DFT results

According to PET-OMat-S (machine-learned potential), PtTa in P4/nmm (remark: without LO-TO splitting) has a highest Γ-point phonon frequency of 186 cm-1.